a-SiO2 with a surface OH coverage of 4.1 per nm², reaction benzaldehyde → C7H6O* (in which the surface's O-Si bond parts), cell footprint 1.45 nm² by r²SCAN+rVV10 (remark: this method missed its lab check on barriers; one patch of a glass that a learned potential made; the slab has a lower form) → reaction barrier from the adsorbed state 2.04 eV, transition-state energy relative to the separated reactants 0.70 eV